DFT results

Calculations on Fe4Ge (1 1 0) (I4/m) (8.7 Å slab) with HSE12s yield an average DOS within approximately ±0.2 eV of the Fermi level of 0.203 states/eV per atom, a spin polarisation of the electronic states near the Fermi level of -8.95 % and a largest local spin magnetic moment μ_spin of 3.326 μB.